Computed values

| compound | method | remark | hop frequency per pathway in the second easiest direction at 25 °C [s⁻¹] | hop frequency per pathway in the second easiest direction at 100 °C [s⁻¹] | hop frequency per pathway in the second easiest direction at 250 °C [s⁻¹] | hop frequency per pathway in the second easiest direction at 400 °C [s⁻¹] |
|---|---|---|---|---|---|---|
| a single Ta adatom on bare NiAl(110) | transition-state theory on RPBE with r2SCAN+rVV10's prefactor | the same calculation in r2SCAN+rVV10 missed its lab check on barriers | 0.0010 | 1.4 | 5400 | 530000 |
| Co adatom on Ir(110) | transition-state theory on PBEsol | the same calculation in r2SCAN+rVV10 missed its lab check on barriers | 4.8e-12 | 2.7e-07 | 0.072 | 72 |